Simulation summary

GGA-PBEsol predicts that InAlO3 (space group #155) has a mean atomic volume of 10.6 Å³/atom.